{"compound": "Cs₂PrTe₂Br", "space_group": "P-3m1, No. 164", "method": "r2SCAN+rVV10", "density-of-states mass of the electrons [mₑ]": 2.05, "density-of-states mass of the holes [mₑ]": 1.93, "electrons' least distance to the next band, among the states near their edge [eV]": 1.39, "electron mass in the lightest direction [mₑ]": 0.48, "electron mass in the heaviest direction [mₑ]": 4.06, "distance from the electrons' edge to the other spin's [eV]": 0.00}
{"compound": "Cd₄ZnS₅", "space_group": "R3m, No. 160", "method": "DFT-r2SCAN", "density-of-states mass of the electrons [mₑ]": 0.17, "density-of-states mass of the holes [mₑ]": 1.88, "electrons' least distance to the next band, among the states near their edge [eV]": 0.99, "electron mass in the lightest direction [mₑ]": 0.17, "electron mass in the heaviest direction [mₑ]": 0.17, "distance from the electrons' edge to the other spin's [eV]": 0.00}
{"compound": "RaGeO₃", "space_group": "R-3m, No. 166", "method": "DFT-r2SCAN", "density-of-states mass of the electrons [mₑ]": 0.30, "density-of-states mass of the holes [mₑ]": 3.25, "electrons' least distance to the next band, among the states near their edge [eV]": 3.37, "electron mass in the lightest direction [mₑ]": 0.27, "electron mass in the heaviest direction [mₑ]": 0.41, "distance from the electrons' edge to the other spin's [eV]": 0.00}
{"compound": "InGa₂AlO₆", "space_group": "Pna2₁, No. 33", "method": "r2SCAN+rVV10", "density-of-states mass of the electrons [mₑ]": 0.28, "density-of-states mass of the holes [mₑ]": 23.47, "electrons' least distance to the next band, among the states near their edge [eV]": 2.34, "electron mass in the lightest direction [mₑ]": 0.28, "electron mass in the heaviest direction [mₑ]": 0.29, "distance from the electrons' edge to the other spin's [eV]": 0.00}